Calculated properties

Task: estimate the r²SCAN result for Bi1 Rh1 Sm1 (Pnma).
Answer: volume 23.1 Å³/atom